crystal	space group	system	theory	remark	result
InGaZnO4 in the amorphous phase	-	O atom (neighbours Ga at 1.89 Å (which has 4 O), Zn at 1.96 Å (4 O), Zn at 1.99 Å (4 O), Zn at 2.00 Å (4 O)), defect-free, quenched sample 6	HSE06 ΔSCF on r2SCAN geometries	not checked against measurements; a learned potential made the glass	O 1s XPS binding energy shift vs. the mean over O atoms in the defect-free film 0.88 eV
amorphous In-Ga-Zn oxide (In:Ga:Zn = 4:2:3)	-	O atom (neighbours Ga at 1.87 Å (which has 4 O), Zn at 2.04 Å (4 O), In at 2.19 Å (6 O), In at 2.23 Å (6 O); 2.38 Å from the defect) at interstitial H (charge -1; as H on metal; nearest metals In at 1.8 Å, Zn at 1.8 Å, Ga at 2.8 Å, In at 2.9 Å and Zn at 3.0 Å)	HSE06 ΔSCF on r2SCAN geometries	not checked against measurements; a learned potential made the glass; usually not the lowest form at this charge; without the cell's charged background, about 0.2 eV higher per unit of positive charge	O 1s XPS binding energy shift vs. the mean over O atoms in the defect-free film 0.18 eV
α-cristobalite SiO2(101) with 4.9 Q³ silanols/nm²	-	O atom (bonded to C and Hf; accepting an H bond from O; one of 4 alike) of intact adsorbed Hf(OMe)4, coverage 0.61 per nm²	PBEsol ΔSCF on r2SCAN+rVV10 geometries	not checked against measurements	O 1s BE shift (ref. O bound to C and Hf in Hf(OMe)4 vapor) -0.26 eV
OH-terminated m-HfO2(-111) (terminal OH: 2.3 nm⁻², bridging OH: 2.3 nm⁻²)	-	O atom (in CH3O3S; bonded to S; accepting an H bond from O) of the adsorbed product of the step OH* + MeSO3H → O3SMe* + H2O, coverage 0.76 per nm²	PBEsol ΔSCF on r2SCAN+rVV10 geometries	not checked against measurements; the product may have lower forms	O 1s core-electron binding energy (CEBE) shift referenced to O attached to S in an isolated CH3SO3H molecule -1.17 eV
Ga2O3 in the amorphous phase	-	O atom (neighbours Ga at 1.83 Å (which has 4 O), Ga at 1.84 Å (4 O), Ga at 1.86 Å (4 O); 2.45 Å from the defect) at an O vacancy holding one H (charge +1; as H on metal; the missing O was bonded to 3 Ga; nearest metals Ga at 1.8 Å, Ga at 1.8 Å, Ga at 2.6 Å, Ga at 3.1 Å and Ga at 3.4 Å)	LAK ΔSCF on r2SCAN geometries	not checked against measurements; a learned potential made the glass; without the cell's charged background, about 0.2 eV higher per unit of positive charge	O 1s XPS binding energy shift vs. the mean over O atoms in the defect-free film 0.64 eV
monoclinic HfO2(001) on amorphous SiO2	-	O atom (bonded to 1 H at 0.96 Å and 2 Hf at 2.09 to 2.11 Å; bonded to the added H; 0.3 Å into the monoclinic HfO2 from the interface) at interstitial H (charge +1; 0.4 Å into the amorphous SiO2 from the interface) in a stack	PBEsol ΔSCF on HSE06 geometries	atoms' shifts narrowly missed their lab check; one small model of the interface	O 1s core-level shift (CLS) referenced to the mean binding energy within the m-HfO2 in the absence of the defect 1.83 eV; initial-state O 1s binding-energy shift with respect to the mean peak position inside the monoclinic HfO2 without the defect 0.89 eV; final-state contribution to the O 1s core-level shift relative to the average line inside defect-free monoclinic HfO2 0.94 eV
a-Al2O3 between two TiN(001) contacts (5.2 extra O/nm²)	-	O atom (bonded to 2 Al at 1.78 to 1.80 Å and 1 Ti at 2.03 Å; 3.0 Å from the defect's centre; 2.1 Å into the amorphous Al2O3 from the electrode's outer plane) at an N vacancy (in the electrode's outer plane) in a stack	PBEsol ΔSCF on r2SCAN geometries	atoms' shifts narrowly missed their lab check; one small model of the interface; the stack has a lower, rebuilt form; includes a wider rearrangement of the stack; atoms move off their sites; the shift's zero is unsure by a few tenths of an eV	O 1s core-level shift relative to the mean binding energy 3 to 5.5 Å from the metal in defect-free amorphous Al2O3 0.33 eV; O 1s ΔBE, initial-state part (ref. mean line 3–5.5 Å from the metal in defect-free a-Al2O3) 0.85 eV; final-state component of the O 1s CLS vs. the mean line in defect-free a-Al2O3 at 3–5.5 Å from the metal -0.52 eV
amorphous In-Ga-Zn oxide (In:Ga:Zn = 10:1:1)	-	O atom (neighbours Ga at 1.89 Å (which has 4 O), Zn at 2.17 Å (4 O), In at 2.18 Å (5 O), In at 2.32 Å (5 O); 2.42 Å from the defect) at an O vacancy (charge +2; the missing O was bonded to 2 In, 1 Ga and 1 Zn; nearest metals Zn at 1.9 Å, In at 2.3 Å, In at 2.5 Å, Ga at 2.5 Å and Ga at 3.6 Å)	HSE06 ΔSCF on r2SCAN geometries	not checked against measurements; a learned potential made the glass; without the cell's charged background, about 0.2 eV higher per unit of positive charge	O 1s XPS binding energy shift vs. the mean over O atoms in the defect-free film 0.73 eV
HfZrO4	#7	nearest-neighbor C_{O}–H_{i} pair, polar orthorhombic phase, Hf and Zr in alternate (001) planes, charge +3, on the O site with 2 Zr at 2.04 to 2.16 Å and 1 Hf at 2.13 Å, atom: O with 1 C at 1.45 Å, 2 Zr at 2.20 to 2.28 Å and 1 Hf at 2.36 Å, 1.4 Å from the defect	HSE06 ΔSCF on r2SCAN geometries	such values missed their lab check	O 1s core-level shift relative to the same site in the perfect crystal 2.76 eV; O 1s core-level binding energy shift relative to the average over O sites in the perfect crystal 2.52 eV
β-Si3N4	-	nearest-neighbor Ge_{Si}–O_{i} pair, charge 0, atom: O with 1 N at 1.51 Å and 1 Si at 1.82 Å, part of the defect	r2SCAN ΔSCF	such values missed their lab check	O 1s binding energy minus that of oxygen substituting for nitrogen in charge state +1 -2.59 eV; O 1s BE shift due to initial-state effects, relative to the O-on-N defect at q = +1 -2.33 eV; final-state screening term in ΔEB(O 1s) relative to O_N(q = +1) -0.26 eV
In2O3 in the amorphous phase	-	O atom (neighbours In at 2.11 Å (which has 5 O), In at 2.12 Å (6 O), In at 2.13 Å (6 O), In at 2.34 Å (6 O)), defect-free, quenched sample 3	r2SCAN ΔSCF	not checked against measurements; a learned potential made the glass	O 1s XPS binding energy shift vs. the mean over O atoms in the defect-free film 0.42 eV
TiN(001)/m-HfO2(010)/TiN(001) (+3.7 O/nm²)	-	O atom (bonded to 1 Ti at 1.77 Å and 1 Hf at 1.93 Å with an angle of 145°; 2.9 Å from the defect's centre; 1.8 Å into the monoclinic HfO2(010) from the electrode's outer plane) at Al on Hf's site (3.3 Å into the monoclinic HfO2(010) from the electrode's outer plane) in a stack	r2SCAN ΔSCF	atoms' shifts narrowly missed their lab check; one small model of the interface	EB(O 1s, with defect) − EB(O 1s, same atom without defect) -0.68 eV
amorphous In-Ga oxide (In:Ga = 1:1)	-	O atom (neighbours Ga at 1.95 Å (which has 3 O), In at 2.23 Å (6 O), In at 2.23 Å (6 O), In at 2.37 Å (6 O); 2.6 Å from the defect) at an O vacancy (charge 0; the missing O was bonded to 1 In and 2 Ga; nearest metals Ga at 1.7 Å, Ga at 1.7 Å, In at 2.5 Å, In at 2.9 Å and Ga at 3.2 Å)	LAK ΔSCF on r2SCAN geometries	not checked against measurements; a learned potential made the glass	O 1s XPS binding energy shift vs. the mean over O atoms in the defect-free film -0.32 eV
SiO2/Si(001) (model 3)	-	O atom (bonded to 2 Si at 1.61 to 1.62 Å with an angle of 136°; 5.3 Å into the amorphous SiO2 from the interface) in a stack	PBEsol ΔSCF on HSE06 geometries	atoms' shifts narrowly missed their lab check; one small model of the interface	O 1s BE shift (reference: mean peak position inside the amorphous SiO2 film) -0.04 eV; ΔEB(O 1s, initial state) relative to the amorphous SiO2 interior mean -0.04 eV; screening contribution to the O 1s binding energy shift relative to the average in the amorphous SiO2 interior 0.00 eV
bare TiN(100)	-	O atom (bonded to C and Al, and to Ti of the surface) of intact adsorbed AlMe2(OiPr), coverage 0.86 per nm²	PBEsol ΔSCF on r2SCAN+rVV10 geometries	not checked against measurements; the hole is probably overscreened in this small cell	core-level O 1s binding-energy shift (relative to O bonded to C and Al in gaseous AlMe2(OiPr), after adding the adsorbate-free surface's work function) -1.60 eV
indium gallium oxide (amorphous, 1 In per 5 Ga)	-	O atom (neighbours Ga at 1.86 Å (which has 4 O), Ga at 1.90 Å (4 O), In at 2.10 Å (5 O); 2.21 Å from the defect) at an O vacancy holding one H (charge +1; as H on metal; the missing O was bonded to 3 Ga; nearest metals Ga at 1.9 Å, Ga at 2.1 Å, Ga at 2.3 Å, In at 3.0 Å and Ga at 3.4 Å)	HSE06 ΔSCF on r2SCAN geometries	not checked against measurements; a learned potential made the glass; without the cell's charged background, about 0.2 eV higher per unit of positive charge	O 1s XPS binding energy shift vs. the mean over O atoms in the defect-free film 0.65 eV
amorphous In-Ga-Zn oxide (In:Ga:Zn = 1:1:2)	-	O atom (neighbours Zn at 1.96 Å (which has 4 O), In at 2.05 Å (4 O), In at 2.14 Å (5 O); 2.45 Å from the defect) at an O vacancy (charge +2; the missing O was bonded to 2 In and 1 Ga; nearest metals In at 2.2 Å, Ga at 2.5 Å, In at 2.5 Å, Zn at 3.4 Å and In at 3.9 Å)	LAK ΔSCF on r2SCAN geometries	not checked against measurements; a learned potential made the glass; includes a lasting rearrangement of the glass; without the cell's charged background, about 0.2 eV higher per unit of positive charge	O 1s XPS binding energy shift vs. the mean over O atoms in the defect-free film -0.50 eV
amorphous HfO2 film with Ti3AlC(001) top and bottom electrodes	-	O atom (bonded to 3 Hf at 2.06 to 2.07 Å; 2.4 Å from the defect's centre; 3.9 Å into the amorphous HfO2 from the electrode's outer plane) at an O vacancy (1.8 Å into the amorphous HfO2 from the electrode's outer plane) in a stack	r2SCAN ΔSCF	atoms' shifts narrowly missed their lab check; one small model of the interface; the stack's own moments are left out	EB(O 1s, with defect) − EB(O 1s, same atom without defect) -0.09 eV
amorphous In-Ga-Zn oxide (In:Ga:Zn = 2:2:1)	-	O atom (of a hydroxyl; neighbours Zn at 2.05 Å (which has 4 O), In at 2.21 Å (5 O), Zn at 2.21 Å (5 O); H at 0.986 Å; 0.99 Å from the defect) at interstitial H (charge -1; as a hydroxyl; nearest metals Zn at 2.5 Å, In at 2.7 Å, In at 2.8 Å, Ga at 2.9 Å and Zn at 2.9 Å)	r2SCAN ΔSCF	a learned potential made the glass; it may ionize in a larger cell; metals trap two of the electrons, and in HSE06 such forms are almost never as stable as charge +1; includes a lasting rearrangement of the glass; without the cell's charged background, about 0.2 eV higher per unit of positive charge	O 1s XPS binding energy shift vs. the mean over O atoms in the defect-free film 1.33 eV
amorphous In-Ga-Zn oxide (In:Ga:Zn = 3:1:1)	-	O atom (neighbours In at 2.15 Å (which has 5 O), In at 2.17 Å (4 O), In at 2.24 Å (5 O), In at 2.43 Å (7 O); 2.84 Å from the defect) at an O vacancy holding two H (charge 0; as two H on metals; the missing O was bonded to 3 In; nearest metals In at 2.0 Å, In at 2.2 Å, In at 2.5 Å, Zn at 2.6 Å and In at 3.6 Å)	HSE06 ΔSCF on r2SCAN geometries	not checked against measurements; a learned potential made the glass	O 1s XPS binding energy shift vs. the mean over O atoms in the defect-free film 0.11 eV
bare Cu(111) surface	-	O atom (in OH; bonded to H, and to 2 Cu of the surface) of reacted H2O2 (split into 2 × OH (on Cu)), coverage 1.14 per nm²	RPBE ΔSCF on r2SCAN+rVV10 geometries	not checked against measurements; other products may be lower	O 1s binding energy shift vs. O bound to H and O in gaseous H2O2, after adding the work function of the adsorbate-free surface -5.68 eV
Al2O3/Ge(001) stack	-	O atom (bonded to 3 Al at 1.76 to 2.04 Å; 1.5 Å into the amorphous Al2O3 from the interface) in a stack	HSE06 ΔSCF	atoms' shifts narrowly missed their lab check; one small model of the interface	O 1s BE shift (reference: mean peak position inside the amorphous Al2O3 film) -0.95 eV
hydroxylated α-Al2O3(0001), with 15.3 bridging OH per nm²	-	O atom (in a molecule with no bond to the surface; bonded to H and C; accepting 2 H bonds from O, donating an H bond to O) of intact adsorbed iPrOH, coverage 0.73 per nm²	r2SCAN ΔSCF on r2SCAN+rVV10 geometries	not checked against measurements	core-level O 1s binding-energy shift (relative to O bonded to H and C in gaseous iPrOH) -1.95 eV; initial-state part of the O 1s shift (relative to O bonded to H and C in gaseous iPrOH) -0.54 eV; final-state (screening) part of the O 1s shift (relative to O bonded to H and C in gaseous iPrOH) -1.41 eV
a-Al2O3/bixbyite In2O3(001)	-	O atom (bonded to 3 Al at 1.78 to 2.06 Å; 2.2 Å from the defect's centre; 5.4 Å into the amorphous Al2O3 from the interface) at interstitial H (charge +1; 4.2 Å into the amorphous Al2O3 from the interface) in a stack	HSE06 ΔSCF	atoms' shifts narrowly missed their lab check; one small model of the interface; includes a wider rearrangement of the stack; includes this model's interface dipole	core-level O 1s binding-energy shift (relative to the mean line inside the bixbyite In2O3 without the defect) 1.44 eV